First-principles data

amorphous Ta2O5 with 4.7 OH per nm², reaction O-[C5H13O2Si]* + Ru(EtCp)2 → O-Ru(EtCp)* + [C5H13O2Si]EtCp (Ru(EtCp)2 = bis(ethylcyclopentadienyl)ruthenium) at a full inhibitor layer of trimethoxy(propyl)silane (bound by Si(nPr)(OMe)3 + H* → SiC5H13O2* + CH4O; 1.6 per nm²), 1.27 nm² cell, gas at 10 Pa
functional: transition-state theory on HSE06-D3(BJ)//r²SCAN+rVV10
remark: not checked against measurements; a higher saddle may lie on the way; from a constrained structure, not a true saddle; one patch of a glass that a learned potential made; the products lie above the transition state; the slab has a lower form; with estimated vibrations
log10 of the net rate per site in s⁻¹, ignoring competing reactions (150 °C): -47.4
log10 of the net rate per site in s⁻¹, ignoring competing reactions (250 °C): -37.9
log10 of the net rate per site in s⁻¹, ignoring competing reactions (350 °C): -31.9

amorphous Si3N4 with surface densities of 4.3 NH2 and 4.3 NH per nm², reaction [C6H3N3]H* + RuO4 → [C6H3N3]ORuO2(OH)* at a full inhibitor layer of benzotriazole (bound by benzotriazole + NH2* → C6H4N3* + NH3; 3.4 per nm²), supercell area 1.16 nm², p_gas = 10 Pa
functional: transition-state theory on rev-vdW-DF2//r²SCAN+rVV10
remark: not checked against measurements; its edge-sharing tetrahedra may be unusually reactive; one patch of a glass that a learned potential made; the slab has a lower form; with estimated vibrations
log10 of the net rate per site in s⁻¹, ignoring competing reactions (150 °C): -4.6
log10 of the net rate per site in s⁻¹, ignoring competing reactions (250 °C): -3.7
log10 of the net rate per site in s⁻¹, ignoring competing reactions (350 °C): -3.5